DFT results

Q: What does r²SCAN+D4 give for Bi2SeS2 (space group R-3m)?
A: The volume is 27.4 Å³ per atom.

Q: What does DFT-r2SCAN give for orthorhombic palladium monogermanide?
A: The resistivity at 300 K of a square wire 8 nm wide in r2SCAN is 24.3 μΩ cm.

Task: estimate the DFT-r2SCAN result for V3Mo3Si2 (space group R32).
Answer: net moment 0.00 μB per atom

Q: What does r²SCANh give for HgZn3S4 (space group Pmn2_1)?
A: The electronic permittivity is 5.68, the lowest optical vibration at Γ is 38 cm⁻¹ and the highest vibration at Γ, with the longitudinal shift is 344 cm⁻¹.

Q: What does Boltzmann equation in the hybrid HSE06 give for orthorhombic Sr2Ge (space group Pnma)?
A: The share of the lattice thermal conductivity that is tunnelling between modes in HSE06 at 300 K is 16.52 %, the ratio of the best direction's lattice thermal conductivity to the worst's at 300 K by the Boltzmann equation in HSE06 is 1.08, the lattice thermal conductivity in its worst direction at 300 K by the Boltzmann equation in HSE06 is 1.14 W/(m K), the mean width of the phonons, as a share of their frequency, in HSE06 at 300 K is 2.5 % and the mean lattice thermal conductivity at 300 K by the Boltzmann equation in HSE06 is 1.20 W/(m K).

Task: estimate the r²SCAN+U result for hematite (diiron trioxide).
Answer: energy of formation -1.70 eV per atom
Experiment gives it a formation enthalpy of -825.5 kJ/mol (298 K).

Q: What does r²SCAN+U give for CrTaO4 (space group P2/c)?
A: The largest atomic moment is 2.44 μB, the magnetisation is 0.00 T and the lead of parallel spins over the best other order is -2 meV per magnetic atom.

Task: estimate the r²SCAN's bands fitted to HSE06's (with spin-orbit coupling) result for 1T-HfS2 (space group P-3m1).
Answer: band gap of the bands used, in HSE06 with spin-orbit coupling 1.57 eV

Task: estimate the HSE06+D3 result for PbCu2SiS4 (space group P3_221).
Answer: calculated least direct gap 2.47 eV, density 5.29 g/cm³ and energy above competing phases -4 meV/atom
When PbCu2SiS4 (α, trigonal) is measured, the density is 5.0664 g/cm³ (calculated from X-ray cell).

Q: What does Boltzmann equation in PBEsol, with Ag's mass set to 6.9 give for chalcopyrite silver aluminum ditelluride (temperature: 300, grain: 20, mass of: Ag, mass: 6.9)?
A: The share of the lattice thermal conductivity that is tunnelling between modes at 300 K by the Boltzmann equation in PBEsol, with one element's mass changed is 1.76 %, the share of the heat-carrying phonons' scattering that is by four-phonon collisions at 300 K by the Boltzmann equation in PBEsol, with one element's mass changed is 24.9 %, the free path beyond which half of the heat is carried at 300 K by the Boltzmann equation in PBEsol, with one element's mass changed is 82.3 nm, the lattice thermal conductivity along a at 300 K by the Boltzmann equation in PBEsol, with one element's mass changed is 5.27 W/(m K), the lattice thermal conductivity along b at 300 K by the Boltzmann equation in PBEsol, with one element's mass changed is 5.27 W/(m K) and the lattice thermal conductivity along c at 300 K by the Boltzmann equation in PBEsol, with one element's mass changed is 4.48 W/(m K).

Task: estimate the BSE on r²SCAN result for ZnCN2 (space group I-42d).
Answer: linear dichroism of the N K edge 4.48 Mb and depth of the N K edge's first peak under the conduction band by the Bethe-Salpeter equation 2.0 eV

Q: What does DFT-r2SCAN give for Sc3GaN2 (space group P63/mmc)?
A: The mean ε2 of the transitions between bands from 800 to 2500 nm is 13.4, the mean absorption of a small sphere in water from 700 to 1350 nm is 7.4 μm² per μm³ and the mean absorption of a small sphere in water from 400 to 700 nm is 24.5 μm² per μm³.

Task: estimate the r²SCAN+rVV10 result for HgCdTe2 (space group R3m).
Answer: bulk modulus 43 GPa

Task: estimate the derived from AMSET without the carriers' screening of phonons (r²SCAN's bands fitted to HSE06's, with spin-orbit coupling), and from the phonons' Boltzmann equation (r²SCAN+rVV10) result for MgZnS2 (space group Pna2_1) (temperature: 600, bands: hse06, carriers: holes, doping: 19).
Answer: peak figure of merit with holes at 600 K for the lattice scaled from 300 K 0.074

Q: What does DFT-r2SCAN give for the (11-22) surface of Ti5ZnGa3 (space group P63/mcm)?
A: The surface energy is 1.80 J/m².

Task: estimate the DFT-HSE06 result for YScSiO5 (space group C2/c).
Answer: calculated band gap 6.55 eV